Computed values

Within PBEsol, CaAg2Si2 (space group No. 139) (under biaxial strain of -1.2% in the (100) plane) is found to have a density of states within about 0.2 eV of the Fermi level of 0.270 states/eV per atom, an energy relative to the unstrained cell of 3.193 meV/atom and a mean in-plane stress, positive in tension of -2.324 GPa.